Calculated properties

* Ge2HfLaPt2 (#164): GGA-PBEsol second-order elastic constant C33 156.1 GPa, second-order elastic constant C44 48.59 GPa, unscreened plasma energy averaged over polarisation directions 3.637 eV, Drude ħω_p (ab-plane component) 3.320 eV, c-axis Drude plasma frequency 4.199 eV, ρ × λ (directional average) 19.89 10⁻¹⁶ Ω m²
* Br6CaMgTl2 (#148): r²SCAN second-order elastic constant C33 30.72 GPa, second-order elastic constant C44 5.68 GPa, max. Γ phonon freq. (computed cell) 226.2 cm-1, polycrystalline Poisson's ratio ν (Hill average) 0.397, longitudinal sound speed in the polycrystalline material 2.525 km s⁻¹, v_t (polycrystal) 1.043 km s⁻¹